crystal  case  theory  lattice volume expansion due to a single lithium interstitial [Å^3]  Li-induced change in net cell magnetic moment (one atom added) [μ_B]
wolframite-type TaScO4  Li interstitial defect (Li_{i})  DFT-r2SCAN  5.3  0.99